r²SCAN gives the Sc$_3$CoGa$_2$ (001) surface in P4/mmm an E$_{surf}$ of 1.6 J m-2.
LDA gives the (100) surface of La7Nb in Fm-3m an E$_{surf}$ of 0.8 J m-2.
r²SCAN gives the Cs$_4$TiO$_4$ (211) surface in P4$_2$/nmc an E$_{surf}$ of 0.2 J m-2.
r²SCAN predicts that the (10-11) surface of K2Si4O9 in P63/m has an E$_{surf}$ of 1.3 J m-2.
r²SCAN predicts that the (10-1) surface of Bi23IrO36 in P1 has an E$_{surf}$ of 0.4 J m-2.
r²SCAN predicts that the MgCuAs (001) surface in P4/nmm has an E$_{surf}$ of 0.7 J m-2.
r²SCAN gives the GeAs (100) surface in C2/m an E$_{surf}$ of 0.0 J m-2.
r²SCAN predicts that the Ni$_2$B (101) surface in I4/mcm (no spin) has an E$_{surf}$ of 2.5 J m-2.